an O vacancy near the interface of amorphous HfO2 on amorphous In3GaZn2O8, 1.2 Å into the amorphous In3GaZn2O8 from interface 1 by DFT (r2SCAN) (remark: one site in one model; a metastable level in HSE06; the glass itself may hold the carrier; the same calculation in HSE06 missed its lab check) -> (+1/0) charge transition level above the a-In3GaZn2O8 VBM 0.81 eV
interstitial H near the interface of amorphous Al2O3 on amorphous In3GaZn2O8, 5.8 Å into the amorphous Al2O3 from interface 1, bonded to 1 O at charge +1, bonded to 2 Al at charge -1 by hybrid DFT (HSE06) (remark: one site in one model; one charge is only metastable; its depth differs with its charge; this method missed its lab check) -> (+1/0) charge transition level above the a-In3GaZn2O8 VBM 5.20 eV, CTL (+1/0) depth below the a-In3GaZn2O8 CBM -2.93 eV, (+1/0) charge transition level above the a-Al2O3 VBM 5.31 eV, CTL (+1/0) depth below the a-Al2O3 CBM 0.13 eV, (+1/-1) charge transition level above the a-In3GaZn2O8 VBM 3.53 eV, CTL (+1/-1) depth below the a-In3GaZn2O8 CBM -1.26 eV